[transition-state theory on HSE06-D3(BJ) on r²SCAN+rVV10 geometries] one H atom on free-standing monolayer 1H-WSe2 with two Se vacancies, one in each face and as close as they can be (remark: not checked against measurements; only between two bound sites, not for getting free; rough, by a factor of ten or more; no tunnelling): log₁₀(k/s⁻¹) for through-sheet barrier crossing from the landing site at 25 °C = 3.6, log₁₀(k/s⁻¹) for through-sheet barrier crossing from the landing site at 400 °C = 8.9